Simulation summary

substrate-free ZrO<sub>2</sub> film 6 cation layers thick, cut parallel to the (-111) plane of the monoclinic P21/c crystal, adsorbate 2 H<sub>2</sub>O on each face, 2 Al on Zr site(s) and 1 O vacancy per 44 Å² surface cell, dopants centred in the film by PBEsol on r2SCAN+rVV10 geometries (remark: not checked against measurements) -> solution energy relative to corundum and monoclinic ZrO<sub>2</sub> 1.404 eV per Al